First-principles data

HfS2 (P-3m1) with P on 5.56% of the S sites (1.7×10²¹ cm⁻³), bulk layered crystal, periodic array of neutral dopants, at the undoped r2SCAN+rVV10 lattice, no spin-orbit coupling; LAK on r2SCAN+rVV10 geometries (remark: not checked against measurements; the valence band edge is ill-defined); calculated P p in-gap level position (minority spin, mean) relative to the valence band maximum: 0.020 eV; calculated minimum energy of the minority-spin P p impurity band in the band gap, measured from the valence-band edge: -0.49 eV; calculated top of the minority-spin P p level in the gap above the valence band edge: 0.58 eV; occupancy of the minority-spin P p-like gap state: 60 %; on-site P contribution to the minority-channel P p state in the forbidden gap: 31 %